Computed values

formula & symmetry & system & theory & remark & result \\
\hline
K$_{2}$NaInAs$_{2}$ & C2/c & Ge at the As position, substitution level 1/8 & DFT-PBEsol & - & net spin moment of the cell 1 μB; largest spin moment on one atom 0.303 μB \\
L12 TaCo3 & Pm-3m & Be substituting for Co, 8.33% Be & HSE03 & - & density of states within about 0.4 eV of the Fermi level 0.439 states/eV per atom \\
Ni$_{3}$Sn$_{2}$Sb$_{2}$ & Cm & (010) slab, 4.0-Å-thick slab & DFT-HSE06 & doubtful: it includes the strain energy of another functional's geometry & surface energy 0.92 J/m² \\
Ti$_{3}$Ru$_{2}$Sn$_{3}$ & P$\bar{6}$2m & (10$\bar{1}$0) slab, 12.6-Å-thick slab & DFT-HSE06 & - & density of states within about 0.2 eV of the Fermi level 0.489 states/eV per atom \\
Mg$_{2}$ScSn$_{3}$ & Cmmm & (010) slab, 21.4-Å-thick slab & DFT-HSE06 & - & density of states within about 0.2 eV of the Fermi level 0.399 states/eV per atom \\
BaYPt$_{2}$P$_{2}$ & P$\bar{3}$m1 & (11$\bar{2}$0) slab, 8.2-Å-thick slab & DFT-PBEsol & doubtful & density of states within about 0.2 eV of the Fermi level 0.695 states/eV per atom \\
YB$_{4}$ & P4/mbm & Mo at the Y position, substitution level 1/8 & DFT-HSE06 & - & substitution energy 5.35 eV \\
Y$_{3}$WHf$_{3}$N$_{8}$ & R$\bar{3}$m & - & DFT-r2SCAN & - & density of states within about 0.4 eV of the Fermi level 0.297 states/eV per atom \\